Relaxed structures from a DFT study of interstitial O near the interface of amorphous ZrO2 on amorphous Al2O3

They can include metastable forms and reference structures, such as a clean host or a free molecule. Learned potentials proposed many of the starting structures, and made any amorphous part.

A periodic cell (Al52O159Zr40, charge -1, net moment 1 μB), relaxed in r2SCAN:
251
Lattice="11 0 0 0 11 0 0 0 23.5601" pbc="T T T"
Al 7.855 5.676 0.041
O 0.774 4.488 0.09
Al 3.343 7.065 0.075
Zr 0.098 6.55 0.152
Zr 1.21 9.439 0.388
O 2.411 0.134 0.541
Zr 4.7 2.439 0.469
O 9.71 3.099 0.507
O 3.809 5.318 0.474
O 7.218 7.2 0.631
Zr 8.211 1.799 0.822
Zr 4.616 9.966 0.832
O 10.169 8.297 1.039
Zr 8.092 8.933 1.03
O 1.738 7.468 1.265
O 4.456 7.697 1.365
O 8.656 10.939 1.451
O 0.948 1.913 1.647
O 7.546 4.923 1.633
O 6.367 9.824 1.744
Zr 5.434 5.839 1.898
O 4.33 1.22 1.992
O 5.116 3.746 2.06
Zr 0.075 3.775 2.143
O 10.313 5.853 2.087
O 0.933 9.708 2.436
O 6.997 1.608 2.573
O 3.491 9.852 2.561
Zr 2.241 0.572 2.736
O 1.685 4.294 3.066
Zr 10.692 8.005 3.054
O 8.535 8.906 3.102
Zr 3.001 7.962 3.172
Zr 8.339 5.291 3.439
O 3.961 6.167 3.357
O 6.682 6.651 3.404
Zr 7.452 10.764 3.438
Zr 5.243 2.387 3.611
O 9.554 3.56 3.557
O 1.299 7.022 3.915
O 9.124 0.704 4.188
O 3.387 1.558 4.161
O 6.999 3.895 4.258
O 1.07 0.708 4.447
O 9.425 6.917 4.392
O 6.095 9.525 4.451
Zr 2.692 5.032 4.6
O 4.438 3.93 4.704
Zr 7.496 7.936 4.875
Zr 8.389 2.46 5.029
O 10.934 8.929 4.963
O 6.536 1.39 5.111
O 3.442 8.468 5.072
Zr 10.473 10.814 5.493
O 8.507 9.645 5.636
O 1.87 3.395 5.652
O 7.532 5.962 5.74
Zr 2.381 1.392 5.975
Zr 5.823 4.752 6.024
Zr 10.925 7.128 6.071
Zr 4.792 9.419 6.139
O 1.62 5.909 6.188
O 4.203 0.381 6.295
O 10.086 1.951 6.263
O 10.205 5.149 6.275
O 4.177 5.941 6.46
O 7.75 3.418 6.733
O 6.535 8.302 6.666
O 1.336 10.842 6.782
O 4.872 3.218 7.211
Zr 0.751 4.108 7.201
Zr 5.758 1.378 7.486
Zr 8.5 5.211 7.534
O 1.121 8.075 7.458
O 9.948 10.448 7.55
O 7.804 0.801 7.627
O 9.393 7.303 7.648
Zr 7.841 9.694 7.57
Zr 2.878 6.878 7.74
O 1.539 2.302 7.914
O 6.416 5.233 8.008
O 3.777 8.715 7.96
O 5.85 10.331 7.974
Zr 9.581 1.614 8.236
O 10.012 3.74 8.425
Zr 0.74 9.858 8.45
O 1.527 5.429 8.564
O 3.931 0.949 8.837
Zr 5.097 4.146 9.083
O 6.133 2.337 9.304
O 10.978 0.712 9.523
O 4.108 6.006 9.47
O 8.405 9.307 9.501
O 8.554 5.566 9.562
Zr 4.294 10.023 9.552
Zr 2.233 1.747 9.769
O 3.183 3.619 9.781
O 2.177 10.39 9.841
Zr 9.456 7.424 9.89
O 0.064 8.664 10.017
O 8.916 2.17 10.093
O 5.778 8.467 10.193
O 2.319 7.386 10.267
Zr 2.114 5.311 10.513
O 0.773 3.721 10.622
Zr 9.56 4.054 10.616
O 5.762 10.91 10.738
O 5.558 3.998 11.136
O 10.6 6.046 11.076
Zr 4.458 7.254 11.123
Zr 7.272 9.599 11.185
Zr 5.66 1.841 11.277
O 3.705 1.58 11.443
Zr 10.101 0.856 11.469
O 3.661 9.091 11.507
O 8.425 7.792 11.559
Zr 1.517 8.946 11.562
O 1.247 1.446 11.708
O 8.079 0.437 11.918
O 8.176 4.426 12.159
O 10.855 10.091 12.225
O 10.12 2.73 12.265
Al 0.823 3.156 12.329
Al 6.467 4.838 12.321
O 3.235 5.882 12.258
O 6.147 6.576 12.272
Al 2.688 1.232 12.875
Al 10.725 6.264 12.851
O 1.096 7.414 12.942
Al 7.586 7.335 13.136
O 6.321 2.058 13.154
O 0.63 4.764 13.172
O 7.127 9.098 13.17
O 2.045 10.464 13.245
O 2.121 2.869 13.531
Al 7.993 1.303 13.585
O 9.076 6.274 13.682
O 9.753 0.705 13.831
Al 2.646 6.575 13.836
O 4.075 0.707 13.918
Al 0.251 10.59 14.028
Al 8.342 4.528 14.145
O 6.549 4.66 14.079
O 3.4 8.134 14.19
Al 3.457 9.965 14.284
O 8.568 2.795 14.481
Al 5.495 1.415 14.733
O 7.024 0.383 14.792
Al 1.395 4.032 14.79
O 4.278 5.923 14.862
Al 6.872 9.607 14.85
O 6.777 7.426 14.984
O 0.762 1.095 15.119
Al 10.13 2.026 15.107
O 0.063 9.299 15.128
O 5.109 9.481 15.096
O 1.739 5.791 15.236
Al 4.853 7.593 15.255
O 10.716 3.782 15.441
Al 5.34 4.63 15.354
O 5.099 2.906 15.712
O 8.234 9.227 15.949
O 2.841 10.53 15.876
O 8.304 5.223 16.006
Al 2.193 1.213 16.145
O 2.211 3.132 16.125
Al 8.148 7.347 16.235
O 5.045 0.678 16.468
O 9.451 1.186 16.523
O 9.909 7.037 16.461
Al 10.038 5.009 16.62
Al 10.956 8.494 16.617
Al 4.289 9.939 16.845
Al 8.912 10.521 16.917
O 5.87 5.1 17.02
Al 1.825 6.194 16.958
O 4.485 7.899 16.996
O 1.516 7.884 17.371
Al 7.499 4.463 17.48
Al 5.251 2.133 17.586
O 5.89 9.796 17.602
O 6.969 2.741 17.695
O 0.414 5.363 17.68
O 10.301 9.79 17.742
O 2.852 1.532 17.769
Al 8.574 1.938 17.847
Al 2.59 3.376 17.842
O 9.265 3.768 17.795
O 3.033 5.301 17.838
O 7.436 7.416 17.897
O 7.911 0.242 18.184
Al 5.784 8.086 18.316
Al 4.747 5.238 18.378
O 3.245 9.987 18.362
O 4.311 3.439 18.562
Al 2.245 8.661 18.834
O 5.111 0.994 19.016
Al 6.427 10.741 19.036
O 1.334 3.449 19.135
O 7.832 5.104 19.168
Al 3.271 0.521 19.323
O 5.241 6.642 19.31
Al 10.82 10.436 19.346
Al 0.482 4.957 19.407
O 1.065 0.624 19.518
O 9.29 2.016 19.465
Al 8.106 6.819 19.466
Al 8.912 3.775 19.762
O 9.716 7.207 19.765
O 0.795 9.047 19.763
O 6.316 9.104 19.82
O 1.216 6.346 20.145
O 3.114 8.001 20.21
Al 1.227 2.139 20.349
O 2.972 1.954 20.429
Al 4.093 3.325 20.486
O 5.517 4.472 20.459
O 10.341 4.353 20.649
Al 0.101 7.689 20.605
O 9.584 10.693 20.563
O 6.859 0.386 20.754
Al 8.417 1.256 20.826
O 3.944 10.59 20.88
Al 2.795 6.387 21.006
O 7.258 7.141 21.017
O 7.98 3.085 21.127
Al 5.773 6.125 21.115
O 3.008 4.569 21.226
Al 5.251 0.629 21.508
Al 4.056 8.886 21.483
Al 7.007 8.861 21.465
O 5.088 2.43 21.686
Al 6.487 3.575 21.846
O 4.364 6.918 21.924
O 0.526 2.395 21.999
O 0.167 8.129 22.322
Al 9.642 10.533 22.307
O 5.582 9.188 22.431
Al 10.402 3.828 22.519
O 8.382 9.301 22.538
O 8.738 1.025 22.557
O 6.527 5.194 22.569
O 1.99 6.327 22.626
O 9.48 5.485 22.912
Al 2.523 4.523 23.03
O 3.071 8.857 23.054
O 0.169 10.933 23.062
O 5.184 0.552 23.271
O 2.79 2.765 23.375
Al 1.34 1.507 23.463
O 6.701 2.786 23.508

A periodic cell (Al52O159Zr40, charge -1, net moment 1 μB), relaxed in r2SCAN:
251
Lattice="11 0 0 0 11 0 0 0 23.5601" pbc="T T T"
O 0.773 4.487 0.082
Al 7.866 5.677 0.062
Zr 0.104 6.549 0.147
Al 3.342 7.064 0.073
Zr 1.214 9.439 0.389
O 2.411 0.135 0.544
Zr 4.693 2.432 0.473
O 9.711 3.097 0.506
O 3.803 5.317 0.474
O 7.23 7.202 0.648
Zr 8.218 1.794 0.839
Zr 4.622 9.954 0.841
O 10.178 8.299 1.038
Zr 8.103 8.935 1.034
O 1.746 7.465 1.258
O 4.461 7.696 1.36
O 8.664 10.936 1.472
O 0.947 1.912 1.648
O 7.555 4.919 1.648
O 6.375 9.82 1.749
Zr 5.437 5.833 1.891
O 4.33 1.219 2
O 5.117 3.743 2.061
Zr 0.074 3.776 2.139
O 10.323 5.857 2.085
O 0.94 9.701 2.439
O 7.004 1.603 2.595
O 3.496 9.851 2.565
Zr 2.242 0.571 2.737
O 1.685 4.289 3.063
Zr 10.694 7.997 3.054
O 8.539 8.897 3.105
Zr 3.003 7.959 3.17
O 3.961 6.164 3.35
O 6.675 6.645 3.41
Zr 7.456 10.754 3.444
Zr 8.336 5.285 3.456
Zr 5.242 2.387 3.615
O 9.554 3.556 3.558
O 1.304 7.015 3.909
O 9.123 0.699 4.199
O 3.385 1.559 4.164
O 6.997 3.889 4.267
O 1.071 0.705 4.448
O 9.427 6.912 4.395
O 6.095 9.521 4.453
Zr 2.688 5.033 4.595
O 4.435 3.932 4.701
Zr 7.494 7.93 4.877
Zr 8.389 2.454 5.034
O 10.938 8.923 4.963
O 6.528 1.393 5.134
O 3.441 8.462 5.073
Zr 10.477 10.807 5.495
O 1.87 3.395 5.649
O 8.507 9.637 5.636
O 7.535 5.956 5.738
Zr 2.381 1.392 5.977
Zr 5.817 4.755 6.023
Zr 10.92 7.125 6.076
Zr 4.79 9.415 6.139
O 1.616 5.908 6.187
O 4.199 0.376 6.293
O 10.091 1.951 6.264
O 10.201 5.146 6.275
O 4.175 5.942 6.457
O 7.756 3.41 6.741
O 6.533 8.296 6.667
O 1.336 10.839 6.783
O 4.87 3.216 7.205
Zr 0.75 4.105 7.196
Zr 5.762 1.377 7.471
Zr 8.499 5.205 7.536
O 1.119 8.073 7.459
O 9.948 10.443 7.549
O 7.807 0.796 7.623
O 9.392 7.3 7.649
Zr 7.84 9.69 7.569
Zr 2.875 6.878 7.739
O 1.541 2.302 7.912
O 6.414 5.231 8.006
O 3.776 8.714 7.96
O 5.85 10.331 7.971
Zr 9.58 1.613 8.234
O 10.013 3.739 8.426
Zr 0.74 9.857 8.451
O 1.524 5.428 8.562
O 3.928 0.949 8.834
Zr 5.095 4.141 9.078
O 6.133 2.334 9.296
O 10.978 0.711 9.521
O 4.106 6.004 9.464
O 8.404 9.305 9.5
Zr 4.293 10.025 9.548
O 8.553 5.565 9.563
Zr 2.234 1.746 9.766
O 3.182 3.62 9.779
O 2.177 10.388 9.842
Zr 9.456 7.423 9.89
O 0.062 8.664 10.018
O 8.915 2.168 10.091
O 5.778 8.468 10.187
O 2.319 7.387 10.259
Zr 2.112 5.311 10.509
O 0.775 3.718 10.619
Zr 9.565 4.051 10.611
O 5.761 10.909 10.736
O 5.56 3.997 11.128
O 10.603 6.045 11.071
Zr 4.458 7.253 11.114
Zr 7.271 9.598 11.183
Zr 5.663 1.84 11.271
O 3.708 1.583 11.439
Zr 10.101 0.854 11.466
O 3.661 9.087 11.507
O 8.428 7.794 11.559
Zr 1.517 8.946 11.559
O 1.249 1.443 11.706
O 8.079 0.434 11.916
O 8.182 4.425 12.152
O 10.856 10.092 12.225
O 10.122 2.726 12.262
Al 0.825 3.151 12.325
Al 6.474 4.84 12.306
O 3.235 5.886 12.252
O 6.15 6.577 12.262
Al 10.725 6.263 12.846
Al 2.692 1.23 12.871
O 1.095 7.415 12.937
O 6.322 2.058 13.149
Al 7.585 7.335 13.135
O 0.63 4.761 13.164
O 7.12 9.097 13.168
O 2.044 10.466 13.248
O 2.12 2.865 13.531
Al 7.992 1.301 13.582
O 9.077 6.272 13.678
O 9.752 0.706 13.831
Al 2.645 6.578 13.83
O 4.081 0.7 13.909
Al 0.251 10.594 14.027
Al 8.344 4.528 14.138
O 6.552 4.662 14.064
O 3.395 8.138 14.199
Al 3.455 9.967 14.287
O 8.564 2.795 14.477
Al 5.495 1.417 14.726
O 7.02 0.381 14.787
Al 1.388 4.035 14.784
O 4.271 5.923 14.848
Al 6.868 9.604 14.849
O 6.774 7.426 14.982
O 0.758 1.098 15.125
Al 10.125 2.026 15.108
O 0.06 9.304 15.127
O 5.106 9.477 15.112
O 1.725 5.798 15.223
Al 5.337 4.628 15.326
Al 4.85 7.59 15.261
O 10.709 3.785 15.433
O 5.083 2.911 15.696
O 2.844 10.545 15.878
O 8.3 5.227 16
O 8.226 9.228 15.953
Al 2.192 1.228 16.146
O 2.198 3.14 16.127
Al 8.142 7.346 16.237
O 5.05 0.682 16.462
O 9.442 1.19 16.522
O 9.903 7.045 16.459
Al 10.026 5.001 16.617
Al 10.944 8.505 16.618
Al 4.293 9.951 16.848
Al 1.79 6.208 16.941
Al 8.904 10.526 16.918
O 5.87 5.113 16.984
O 4.489 7.87 17.007
O 1.507 7.896 17.368
Al 7.49 4.466 17.474
Al 5.233 2.144 17.581
O 5.877 9.785 17.624
O 6.952 2.748 17.678
O 0.395 5.369 17.677
O 10.295 9.8 17.745
O 2.889 1.555 17.76
Al 8.555 1.943 17.842
Al 2.592 3.393 17.84
O 9.255 3.764 17.787
O 3.006 5.312 17.798
O 7.433 7.409 17.901
O 7.898 0.244 18.177
Al 4.712 5.288 18.297
Al 5.784 8.081 18.33
O 3.24 9.999 18.359
O 4.321 3.486 18.564
Al 2.244 8.67 18.832
O 5.115 1.007 19.009
Al 6.426 10.743 19.044
O 1.338 3.461 19.13
O 7.829 5.098 19.164
Al 3.288 0.533 19.322
O 5.235 6.614 19.314
Al 10.824 10.45 19.345
Al 0.48 4.965 19.402
O 1.068 0.643 19.503
O 9.253 2.025 19.466
Al 8.105 6.812 19.47
Al 8.906 3.779 19.772
O 9.713 7.213 19.771
O 0.797 9.059 19.764
O 6.33 9.098 19.833
O 1.223 6.355 20.133
O 3.122 8.007 20.203
Al 1.243 2.151 20.347
O 2.988 1.969 20.419
Al 4.125 3.334 20.49
O 5.565 4.442 20.518
O 10.344 4.361 20.642
Al 0.104 7.695 20.602
O 9.592 10.71 20.565
O 6.86 0.402 20.753
Al 8.418 1.265 20.847
O 3.958 10.594 20.878
Al 2.802 6.391 20.999
O 7.255 7.118 21.023
Al 5.775 6.1 21.136
O 8.021 3.104 21.185
O 3.024 4.574 21.218
Al 5.261 0.622 21.528
Al 7.013 8.837 21.476
Al 4.063 8.887 21.483
O 5.092 2.417 21.709
Al 6.501 3.571 21.884
O 4.367 6.92 21.923
O 0.525 2.396 21.992
O 0.171 8.133 22.319
Al 9.647 10.526 22.306
O 5.589 9.186 22.434
Al 10.391 3.827 22.513
O 8.391 9.289 22.535
O 8.73 1.007 22.575
O 6.519 5.193 22.623
O 1.991 6.326 22.616
O 9.481 5.487 22.913
Al 2.524 4.523 23.022
O 3.074 8.858 23.051
O 0.172 10.933 23.062
O 5.189 0.541 23.287
O 2.786 2.764 23.371
Al 1.338 1.508 23.464
O 6.702 2.771 23.535

A periodic cell (Al52O159Zr40, charge -1, net moment 1 μB), relaxed in r2SCAN:
251
Lattice="11 0 0 0 11 0 0 0 23.5601" pbc="T T T"
O 0.724 4.498 0.131
Zr 0.032 6.55 0.148
Al 3.289 7.104 0.068
Zr 4.649 2.303 0.447
Zr 1.138 9.44 0.392
O 9.647 3.104 0.528
O 3.739 5.377 0.529
O 2.341 0.129 0.589
O 7.105 7.239 0.557
Zr 8.162 1.798 0.841
O 10.115 8.288 1.05
Zr 4.498 9.973 1.01
Zr 8.047 8.924 1.061
O 1.686 7.507 1.263
O 4.39 7.75 1.393
O 8.611 10.937 1.446
O 7.459 4.966 1.59
O 0.882 1.928 1.67
O 6.319 9.819 1.76
Zr 5.364 5.802 1.878
O 4.328 1.11 2.007
O 5.033 3.688 2.026
O 10.24 5.859 2.111
Zr 0.025 3.798 2.158
O 0.825 9.751 2.423
O 6.96 1.607 2.586
O 3.388 9.862 2.697
Zr 2.131 0.588 2.773
O 1.634 4.306 3.09
Zr 10.64 8.022 3.062
O 8.502 8.918 3.118
Zr 2.961 7.927 3.229
Zr 8.29 5.316 3.398
O 3.931 6.143 3.364
O 6.646 6.674 3.388
Zr 7.426 10.775 3.47
Zr 5.202 2.378 3.608
O 9.502 3.58 3.562
O 1.25 7.039 3.92
O 3.318 1.59 4.144
O 9.098 0.727 4.187
O 6.956 3.91 4.236
O 9.383 6.929 4.399
O 1.01 0.73 4.476
O 6.053 9.534 4.455
Zr 2.673 5.001 4.624
O 4.416 3.91 4.715
Zr 7.457 7.933 4.88
Zr 8.361 2.486 5.03
O 10.893 8.945 4.973
O 6.518 1.398 5.117
O 3.422 8.402 5.134
Zr 10.423 10.827 5.518
O 8.456 9.682 5.634
O 1.836 3.394 5.67
O 7.501 5.974 5.739
Zr 2.359 1.398 6
Zr 5.812 4.746 6.025
Zr 10.899 7.14 6.078
Zr 4.77 9.434 6.148
O 1.597 5.917 6.179
O 4.177 0.4 6.279
O 10.041 1.954 6.282
O 10.184 5.164 6.294
O 4.157 5.923 6.452
O 7.712 3.443 6.726
O 6.508 8.308 6.67
O 1.313 10.848 6.787
O 4.859 3.236 7.226
Zr 0.729 4.12 7.22
Zr 5.745 1.4 7.503
Zr 8.481 5.236 7.546
O 1.096 8.084 7.465
O 9.367 7.328 7.644
Zr 7.817 9.701 7.579
O 9.929 10.455 7.569
O 7.786 0.812 7.669
Zr 2.871 6.896 7.713
O 1.525 2.311 7.932
O 5.826 10.344 7.949
O 6.411 5.257 8.016
O 3.757 8.736 7.971
Zr 9.566 1.618 8.267
O 9.994 3.744 8.433
Zr 0.736 9.872 8.467
O 1.526 5.447 8.555
O 3.926 0.979 8.83
Zr 5.098 4.166 9.097
O 6.133 2.361 9.308
O 4.097 6.037 9.445
O 10.975 0.723 9.548
O 8.4 9.311 9.5
O 8.579 5.595 9.572
Zr 4.294 10.055 9.553
Zr 2.234 1.77 9.795
O 3.196 3.635 9.791
O 2.173 10.425 9.841
Zr 9.461 7.453 9.906
O 0.059 8.7 10.045
O 8.93 2.187 10.133
O 5.79 8.499 10.17
O 2.301 7.414 10.282
Zr 2.111 5.337 10.505
O 0.803 3.717 10.632
Zr 9.59 4.073 10.632
O 5.797 10.953 10.697
O 5.583 4.01 11.146
O 10.643 6.069 11.084
Zr 4.474 7.281 11.09
Zr 7.273 9.634 11.189
Zr 5.666 1.867 11.296
Zr 10.126 0.886 11.502
O 3.718 1.567 11.456
O 3.674 9.13 11.457
O 8.452 7.844 11.585
Zr 1.541 8.969 11.579
O 1.273 1.452 11.759
O 8.116 0.432 11.946
O 8.226 4.457 12.146
O 3.256 5.889 12.193
O 6.169 6.575 12.212
O 10.171 2.768 12.289
Al 6.51 4.844 12.329
O 10.883 10.111 12.277
Al 0.881 3.189 12.36
Al 2.725 1.236 12.919
Al 10.773 6.288 12.861
O 1.124 7.462 13
Al 7.569 7.348 13.117
O 6.356 2.077 13.157
O 0.702 4.806 13.19
O 7.011 9.104 13.152
O 2.07 10.439 13.312
O 2.222 2.922 13.522
Al 8.022 1.344 13.601
O 9.119 6.318 13.683
O 9.786 0.759 13.841
Al 2.745 6.551 13.788
O 4.146 0.659 13.915
Al 0.284 10.671 14.041
O 6.655 4.701 14.081
O 3.521 8.145 14.069
Al 8.422 4.564 14.169
Al 3.507 9.963 14.354
O 8.635 2.832 14.483
O 4.393 5.87 14.665
O 7.058 0.393 14.784
Al 5.52 1.409 14.775
Al 1.531 4.063 14.839
Al 6.865 9.631 14.845
O 6.795 7.362 14.908
O 0.861 1.188 15.03
Al 10.218 2.123 15.08
Al 4.892 7.541 15.146
O 1.953 5.808 15.238
O 5.139 9.44 15.302
Al 5.443 4.661 15.356
O 10.793 9.638 15.373
O 10.824 3.84 15.468
O 5.261 2.949 15.673
O 8.237 9.17 15.864
O 2.847 10.552 15.904
O 8.451 5.222 15.995
O 2.363 3.131 16.146
Al 8.228 7.318 16.104
Al 2.214 1.242 16.185
O 10.009 7.084 16.382
O 5.058 0.755 16.531
O 9.65 1.24 16.513
Al 10.254 5.195 16.615
Al 9.281 10.441 16.581
Al 0.064 8.482 16.672
O 4.305 7.426 16.83
Al 2.266 6.258 16.968
Al 4.292 10.191 16.99
O 5.896 5.053 17.082
O 1.625 7.918 17.331
Al 5.493 2.234 17.444
Al 7.625 4.685 17.527
O 0.742 5.479 17.526
O 7.237 2.873 17.561
O 7.39 7.196 17.681
O 8.022 0.027 17.844
Al 8.53 1.702 17.773
O 10.366 9.72 17.81
O 2.597 1.487 17.884
Al 2.588 3.35 17.913
O 3.2 5.194 18.037
Al 5.646 7.671 17.958
O 5.601 9.413 17.975
O 9.624 4.377 18.135
O 3.072 10.033 18.379
O 4.393 3.211 18.569
Al 4.909 5.027 18.605
O 5.58 0.866 18.707
Al 2.174 8.648 18.856
Al 6.768 10.392 18.906
O 1.222 3.483 19.111
Al 0.219 4.968 19.192
O 7.645 5.156 19.27
O 5.326 6.641 19.344
Al 2.792 0.477 19.417
O 9.15 2.082 19.353
Al 10.739 10.377 19.413
Al 7.964 7.034 19.467
O 0.932 0.612 19.696
O 9.673 7.025 19.702
O 7.48 8.911 19.686
Al 8.832 3.878 19.791
O 0.733 8.991 19.83
O 1.107 6.232 20.138
O 3.057 7.903 20.164
Al 1.061 2.256 20.382
O 5.356 4.464 20.428
O 2.809 1.966 20.457
Al 4.005 3.221 20.537
O 6.821 0.352 20.556
Al 0.017 7.573 20.59
O 9.52 10.791 20.588
O 10.296 4.262 20.734
Al 8.341 1.302 20.777
O 3.773 10.598 20.786
Al 2.682 6.295 20.981
O 7.882 3.076 21.098
Al 5.72 6.106 21.167
O 7.247 7.012 21.207
O 2.972 4.51 21.311
Al 7.201 8.765 21.411
Al 3.953 8.856 21.409
Al 5.266 0.306 21.504
O 5.076 2.256 21.601
Al 6.394 3.475 21.849
O 4.307 6.937 21.939
O 5.616 9.349 21.873
O 0.463 2.389 22.078
O 0.086 8.08 22.308
Al 9.566 10.61 22.332
O 8.591 1.051 22.538
Al 10.35 3.837 22.538
O 6.369 5.084 22.598
O 1.94 6.33 22.635
O 8.395 9.315 22.601
O 9.405 5.496 22.94
O 3.079 8.902 23.049
Al 2.481 4.528 23.086
O 0.095 10.946 23.094
O 5.093 0.41 23.267
O 2.757 2.761 23.429
Al 1.281 1.51 23.493
O 6.611 2.706 23.508
Al 7.74 5.711 23.518
